| compound | case | functional | remark | thermochemical threshold Eth(0 K) [eV] |
|---|---|---|---|---|
| gas-phase dissociative electron attachment e⁻ + 1,3-C4F6 → C2F3⁻ + C2F3 | parent molecule: hexafluoro-1,3-butadiene | r2SCAN-D4//ωB97X-D3(BJ) | not checked against measurements | 3.05 |
| dissociative electron attachment to gas-phase W(C6H6)(CO)2 producing W(C6H6)(CO)⁻ and CO | - | PBE0-D3(BJ)//ωB97X-D3(BJ) | not checked against measurements; a ground state's spin is unsure | 1.63 |
| gas-phase dissociative ionization e⁻ + GeH3(NEt2) → GeH3 + NEt2⁺ (rearranged) + 2 e⁻ | - | B2GP-PLYP-D3(BJ)//ωB97X-D3(BJ) | not checked against measurements | 8.08 |
| the gas-phase dissociative ionization e⁻ + PtMe(cod) → Pt(cod)⁺ + CH3 + 2 e⁻ | cod: 1,5-cyclooctadiene | B2GP-PLYP-D3(BJ)//ωB97X-D3(BJ) | not checked against measurements | 8.64 |
| Mn(CO)5⁻ formation by electron attachment to gas-phase MnBr(CO)5 with loss of a neutral bromine atom | - | PBE0-D3(BJ)//ωB97X-D3(BJ) | not checked against measurements; the double hybrid and the other functionals disagree | 0.16 |
| O⁻ production by DEA to gas-phase SO3 with SO2 as the neutral fragment | - | B2GP-PLYP-D3(BJ)//ωB97X-D3(BJ) | not checked against measurements | 2.00 |
| gas-phase dissociative ionization e⁻ + Zn(OH)(iPr-amd) → Zn(OH) + iPr-amd⁺ (rearranged) + 2 e⁻ | iPr-amd: N,N'-diisopropylacetamidinato | ωB97M-V//ωB97X-D3(BJ) | not checked against measurements | 9.24 |
| gas-phase dissociative ionization e⁻ + 1-C4H8 → CH3CHCHCH2 + H⁺ + 2 e⁻ | parent molecule: 1-butene | CCSD(T)//ωB97X-D3(BJ) | - | 17.17 |
| SnI2⁻ formation by electron attachment to gas-phase SnHI2 with loss of a neutral hydrogen atom | - | ωB97M-V//ωB97X-D3(BJ) | not checked against measurements | -0.69 |
| dissociative electron attachment to gas-phase FeBr(CO) producing FeBr⁻ and CO | - | CCSD(T)//ωB97X-D3(BJ) | not checked against measurements | -0.09 |
| the gas-phase dissociative ionization e⁻ + VO(OMe)2 → V(OMe)2⁺ + O + 2 e⁻ | - | ωB97M-V//ωB97X-D3(BJ) | not checked against measurements; unsure, as CCSD(T) disagrees | 12.82 |
| gas-phase dissociative electron attachment e⁻ + Mo(NtBu)2(NH2)2 → Mo(NtBu)(NH2)2⁻ + NtBu | - | B2GP-PLYP-D3(BJ)//ωB97X-D3(BJ) | not checked against measurements | 4.67 |